{"compound": "the reaction O2* → 2 O* on Rh(111) precovered with 3.0 PF3 per nm²", "system": "1.01 nm² cell", "method": "optB88-vdW//rev-vdW-DF2", "remark": "not checked against measurements", "reaction energy for separately adsorbed reactants and products [eV]": -2.61}